Computed values

1. amorphous HfO2 film on a monolayer of WSe2, Se vacancy with added 2 F (charge -1; spin moment 1 μB; 1.3 Å into the monolayer WSe2 from the interface; nearest its centre are F at 1.0 Å, F at 1.4 Å and W at 2.8 Å) in a stack: PBEsol on HSE06+D3(BJ) geometries (remark: atoms' shifts narrowly missed their lab check; one small model of the interface) change in initial-state Se 3d binding energy caused by the defect at one atom 3.2 Å from its centre -0.19 eV, change in initial-state Se 3d binding energy caused by the defect at one atom 3.3 Å from its centre -0.06 eV, initial-state ΔBE(O 1s) due to the defect (single atom, lower ΔBE of 2 site types 3.4 Å from defect center) -0.43 eV, initial-state contribution to the defect-induced O 1s binding-energy shift ΔE_B of an individual atom 3.4 Å from the defect center (algebraically higher of 2 distinct shifts at that distance) -0.28 eV, change in initial-state Se 3d binding energy caused by the defect at one atom 3.5 Å from its centre -0.09 eV, change in initial-state Se 3d binding energy caused by the defect at one atom 3.6 Å from its centre -0.06 eV